Simulation summary

| Formula | Symmetry | Case | Theory | Result |
|---|---|---|---|---|
| tetragonal CrIr2Rh | No. 139 | neutral Cr vacancy defect, supercell size: 32 atoms, reference: pure elements | DFT (PBEsol) | formation enthalpy 2.6 eV |
| Nb5Mo4Fe | P4/mmm | (110) surface, 9.0 Å film | HSE06 hybrid DFT | spin polarisation of the electronic states near the Fermi level 0.61 %; maximum site-projected spin moment 2.836 Bohr magnetons |
| tetragonal ScSi2TaO8 | No. 82 | neutral Si vacancy defect (site 1 of 2), cell size N_atoms = 48 | r2SCAN meta-GGA | net μ_spin per cell 4 Bohr magnetons; maximum site-projected spin moment 0.774 Bohr magnetons |
| tetragonal Ru2NiAl2(110) | No. 107 | thickness t = 8.3 Å | DFT (PBEsol) | γ_surf 2.2 J m-2 |
| LaPtAs | - | thin film exposing the (110) face, around 7 Å in thickness, indices relative to the ordered structure's axes | HSE06 hybrid DFT | ionization energy 3.7 eV |
| trigonal Nb6CN2(10-10) | No. 162 | thickness t = 4.6 Å | DFT (PBEsol) | γ_surf 2.8 J m-2 |
| hexagonal La3Pt2In3 | No. 189 | - | DFT (PBEsol) | average DOS within approximately ±0.2 eV of the Fermi level 0.725 states/eV per atom; GH 27.98 GPa; Hill-averaged Young's modulus 74.88 GPa; elastic stiffness c11 106.6 GPa; elastic stiffness c12 60.68 GPa; elastic stiffness c13 65.01 GPa |
| Hf2Mn3Ge | P63/mmc | - | HISS | total magnetic moment per atom 1.4 Bohr magnetons per atom |